With HISS, we obtain for O_i near the a-Al$_2$O$_3$/a-InGa$_3$Zn$_2$O$_8$ interface (1.6 Å into the amorphous InGa3Zn2O8 from interface 2, bonded to 1 O at charge +2, bonded to 2 Ga + 1 Zn at charge -2) (remark: one site in one model; the same calculation in HSE06 missed its lab check) a Fermi level above the amorphous InGa$_3$Zn$_2$O$_8$ VBM at which charge states +1 and 0 have equal formation energy of 2.09 eV. Calculations on an O vacancy with 2 N in place of 2 O beside it near the interface of amorphous HfO$_2$ on amorphous InGa$_3$Zn$_2$O$_8$ (0.2 Å into the amorphous HfO2 from interface 1) with hybrid DFT (HSE06) (remark: one site in one model; the glass itself may hold the carrier; includes a wider rearrangement of the stack; this method missed its lab check) yield a Fermi level above the amorphous InGa$_3$Zn$_2$O$_8$ VBM at which charge states +2 and 0 have equal formation energy of 2.64 eV.